Simulation summary

Q: What does PBEsol give for Cs3RbRhO4 (Cm) (+1.8% shear strain between [010] and [100])?
A: The net magnetic moment μ is 0.33 μB per atom.

Q: What does PBEsol+SOC give for PuNi5 (P6/mmm) (+0.5% biaxial strain in the (0001) plane)?
A: The net magnetic moment μ is 0.47 μB per atom.